Computed values

## ordered ZnSn$_{0.25}$Ge$_{0.25}$Si$_{0.5}$N$_2$ (#1)
PBE results
average distance d$_{avg}$ from Sn to the 4 nearest atoms: 2.060 Å

## SnSi7 (C2/m)
r²SCAN results
average distance d$_{avg}$ from Sn to the 4 nearest atoms: 2.537 Å

## ordered Ge$_{1.5}$Sn$_{1.5}$N$_4$ (#6)
PBE results
average distance d$_{avg}$ from Sn to the 4 nearest atoms: 2.038 Å